{"formula": "half-Heusler SnPdTi (110) surface", "sg": "F-43m", "case": "slab: large", "xc": "the study of adsorption in BEEF-vdW (on RPBE's structures)", "BEEF-vdW uncertainty in the adsorption energy of NH3 [eV]": 0.15}